DFT results

Compound	Symmetry	Theory	Magnetization M [Bohr magnetons per atom]
Li2Ba6Cd2S9	P-3m1	r2SCAN+rVV10	0.00
cubic Cs2KRhCl6	Fm-3m	DFT-PBE	0.00
monoclinic FeBr2·2H2O	Cm	r2SCAN+U+rVV10	0.00
monoclinic WO2	P21	DFT-r2SCAN	0.00
NaLi2P	Fm-3m	DFT-r2SCAN	0.00
orthorhombic LiAgMnS2	Fdd2	BEEF-vdW	0.00
monoclinic Sr2FeTeO6	P21/c	r2SCAN+U	0.00
orthorhombic ZrTi2BC2	Cmcm	DFT-r2SCAN	0.00